Simulation summary

Compound & Space group & System & Functional & Remark & Result \\
\hline
gallium nitride & - & Ta at an interstitial site, net spin 1 μB at charge +4 and 0 μB at charge +3, in a metastable form at charge +3 & HSE06 & the same atoms are lower as another defect; such energies were too low in their lab check & vertical emission energy for radiative electron capture at charge state +4 0.92 eV; vertical hole photoionization energy of the defect in charge state +4 2.29 eV \\
alpha-quartz silica & P3₂21 & vacancy-C pair (V_O–C_O), net spin 2 μB at charge 0 and 1 μB at charge -1 & DD-r2SCAN & the spin is unsure; such values missed their lab check & vertical emission energy for radiative electron capture at charge state 0 3.06 eV; vertical photoionization energy for electron emission from charge state -1 5.54 eV; vertical emission energy for radiative hole capture at charge state -1 5.04 eV; vertical hole photoionization energy of the defect in charge state 0 7.52 eV \\
monoclinic hafnium oxide & - & H-vacancy pair (Hᵢ–V_Hf), net spin 0 μB at charge +1 and 1 μB at charge 0, in a metastable form at charge +1 & HSE06 & may be a broken-symmetry spin state; such energies were too low in their lab check & vertical emission energy for radiative electron capture at charge state +1 4.38 eV \\
monoclinic zirconia & - & Bi incorporated on the Zr sublattice, net spin 1 μB at charge 0 and 0 μB at charge -1 & HSE06 & one charge is never the lowest (negative U); such energies were too low in their lab check & vertical emission energy for radiative electron capture at charge state 0 2.50 eV; vertical photoionization energy for electron emission from charge state -1 4.29 eV \\
HZO & Pc & vacancy-Ga pair (V_O–Ga_Hf), on the O site with 2 Hf + 1 Zr neighbours at a mean 2.11 Å, net spin 0 μB at charge -1 and 1 μB at charge -2 & HISS & the host also self-traps holes; such values missed their lab check & vertical emission energy for radiative hole capture at charge state -2 4.87 eV \\
4H-silicon carbide & - & vacancy-N pair (V_C–N_C), on the hexagonal site of C and the quasi-cubic site of C, net spin 1 μB at charge 0 and 0 μB at charge -1 & r2SCAN & such energies were too low in their lab check & vertical emission energy for radiative electron capture at charge state 0 0.38 eV; vertical photoionization energy for electron emission from charge state -1 1.33 eV; vertical emission energy for radiative hole capture at charge state -1 1.28 eV; vertical hole photoionization energy of the defect in charge state 0 2.23 eV \\
InGaZnO4 & P2/m & N on O's site next to Sn on In's site, with its cations ordered, on the In site with 6 O neighbours at a mean 2.19 Å and the O site with 3 In + 1 Zn neighbours at a mean 2.12 Å, net spin 2 μB at charge +2 and 1 μB at charge +1, in a metastable form at charge +1 & r2SCAN & one charge is never the lowest (negative U); the pair isn't bound at some charges; one charge would lose its carrier to a band; such energies were too low in their lab check & vertical emission energy for radiative electron capture at charge state +2 1.50 eV; vertical hole photoionization energy of the defect in charge state +2 0.29 eV \\
beta-silicon nitride & - & vacancy-Hf pair (V_N–Hf_Si), on the N site with 3 Si neighbours at a mean 1.73 Å, net spin 1 μB at charge 0 and 0 μB at charge -1 & HSE06 & such energies were too low in their lab check & vertical emission energy for radiative electron capture at charge state 0 2.08 eV; vertical photoionization energy for electron emission from charge state -1 3.59 eV; vertical emission energy for radiative hole capture at charge state -1 2.17 eV; vertical hole photoionization energy of the defect in charge state 0 3.68 eV \\
β-gallium oxide & C2/m & H-Ca pair (Hᵢ–Ca_Ga), on the Ga site with 6 O neighbours at a mean 2.00 Å, net spin 1 μB at charge +1 and 0 μB at charge 0 & HSE06 & such energies were too low in their lab check & vertical emission energy for radiative electron capture at charge state +1 2.41 eV \\
hafnium silicate & I4₁/amd & Fe incorporated on the Hf sublattice, net spin 7 μB at charge +1 and 6 μB at charge 0, in a metastable form at charge 0 & HSE06 & such energies were too low in their lab check & vertical emission energy for radiative electron capture at charge state +1 5.40 eV; vertical hole photoionization energy of the defect in charge state +1 1.84 eV \\
silicon & - & Pt-Al pair (Pt_Si–Al_Si), net spin 0 μB at charge +1 and 1 μB at charge 0 & HISS & such values missed their lab check & vertical emission energy for radiative electron capture at charge state +1 0.83 eV; vertical photoionization energy for electron emission from charge state 0 1.17 eV; vertical emission energy for radiative hole capture at charge state 0 0.25 eV; vertical hole photoionization energy of the defect in charge state +1 0.59 eV \\
gallium phosphide & - & Ti incorporated on the Ga sublattice, net spin 1 μB at charge 0 and 2 μB at charge -1 & DD-r2SCAN & such values missed their lab check & vertical emission energy for radiative electron capture at charge state 0 0.74 eV; vertical photoionization energy for electron emission from charge state -1 0.93 eV; vertical emission energy for radiative hole capture at charge state -1 1.42 eV; vertical hole photoionization energy of the defect in charge state 0 1.62 eV \\
bixbyite yttrium oxide & - & Al incorporated on the Y sublattice, on the Y site with 6 O neighbours at a mean 2.28 Å, net spin 1 μB at charge +1 and 0 μB at charge 0 & DD-r2SCAN & such values missed their lab check & vertical emission energy for radiative electron capture at charge state +1 3.81 eV; vertical photoionization energy for electron emission from charge state 0 6.45 eV \\
c-indium oxide & - & H-N pair (Hᵢ–N_O), net spin 1 μB at charge +1 and 0 μB at charge 0, in a metastable form at charge +1 & HISS & one charge is never the lowest (negative U); the host also self-traps holes; such values missed their lab check & vertical emission energy for radiative hole capture at charge state 0 0.30 eV; vertical hole photoionization energy of the defect in charge state +1 2.47 eV \\
zinc oxide & - & Co incorporated on the Zn sublattice, net spin 4 μB at charge +1 and 3 μB at charge 0 & DD-r2SCAN & such values missed their lab check & vertical emission energy for radiative electron capture at charge state +1 0.96 eV; vertical photoionization energy for electron emission from charge state 0 2.84 eV; vertical emission energy for radiative hole capture at charge state 0 0.51 eV; vertical hole photoionization energy of the defect in charge state +1 2.39 eV \\
hexagonal lanthanum oxide & - & Bi incorporated on the La sublattice, net spin 1 μB at charge +1 and 0 μB at charge 0 & HSE06 & one charge is never the lowest (negative U); the host also self-traps holes; such energies were too low in their lab check & vertical emission energy for radiative hole capture at charge state 0 0.07 eV; vertical hole photoionization energy of the defect in charge state +1 1.79 eV \\
gallium arsenide & - & vacancy-B pair (V_As–B_Ga), net spin 0 μB at charge +1 and 1 μB at charge 0, in a metastable form at charge 0 & r2SCAN & such energies were too low in their lab check & vertical emission energy for radiative electron capture at charge state +1 0.07 eV; vertical photoionization energy for electron emission from charge state 0 0.36 eV; vertical emission energy for radiative hole capture at charge state 0 0.60 eV; vertical hole photoionization energy of the defect in charge state +1 0.89 eV \\
zinc-blende ZnSe & F-43m & vacancy of Zn, net spin 1 μB at charge +1 and 0 μB at charge 0 & DD-r2SCAN & the same atoms are lower as another defect; such values missed their lab check & vertical emission energy for radiative electron capture at charge state +1 2.22 eV; vertical hole photoionization energy of the defect in charge state +1 0.59 eV \\
α-Al2O3 & R-3c & interstitial W, net spin 1 μB at charge +1 and 0 μB at charge 0 & DD-r2SCAN & such values missed their lab check & vertical emission energy for radiative electron capture at charge state +1 1.55 eV; vertical photoionization energy for electron emission from charge state 0 3.83 eV; vertical emission energy for radiative hole capture at charge state 0 6.32 eV; vertical hole photoionization energy of the defect in charge state +1 8.60 eV \\
rutile (titanium dioxide) & - & Au incorporated on the Ti sublattice, net spin 1 μB at charge 0 and 0 μB at charge -1, in a metastable form at charge 0 and -1 & DD-r2SCAN & one charge is never the lowest (negative U); depends on the cell's size; the host also self-traps holes; a lower state was found; such values missed their lab check & vertical emission energy for radiative hole capture at charge state -1 0.51 eV; vertical hole photoionization energy of the defect in charge state 0 2.59 eV \\
diamond (carbon) & - & Al–vacancy pair (V_C–Al_C), net spin 1 μB at charge 0 and 2 μB at charge -1 & r2SCAN & such energies were too low in their lab check & vertical emission energy for radiative electron capture at charge state 0 3.32 eV; vertical hole photoionization energy of the defect in charge state 0 1.04 eV \\
cubic zinc sulfide & - & H at an interstitial site, net spin 1 μB at charge 0 and 0 μB at charge -1 & HSE06 & one charge is never the lowest (negative U); such energies were too low in their lab check & vertical emission energy for radiative electron capture at charge state 0 0.73 eV; vertical photoionization energy for electron emission from charge state -1 2.59 eV; vertical emission energy for radiative hole capture at charge state -1 0.78 eV; vertical hole photoionization energy of the defect in charge state 0 2.65 eV \\